Computed values

SiC in P-6m2, No. 187 | GGA-PBEsol | mean density of states in a window of roughly ±0.2 eV centred on EF 0.289 states/eV per atom | avg. Fermi velocity vF 10.82 10⁵ m/s | relative energy E_rel (reference: R3m structure) 1236 meV/atom
Ru2PtAgAl in I4mm, +4.5% uniaxial strain along [110] | WC | mean density of states in a window of roughly ±0.2 eV centred on EF 1.112 states/eV per atom | σ_uniaxial (tensile > 0) 7.296 GPa